DFT results

P₄O₇ (space group #14) | r2SCAN+rVV10 shifted to the HSE06 gap | n∞: 1.74 | clamped-ion dielectric permittivity ε(∞): 3.03 | refractive index at 589 nm: 1.77 | long-wavelength refractive-index anisotropy: 0.050 | optical anisotropy Δn (589 nm): 0.054 | Abbe coefficient: 38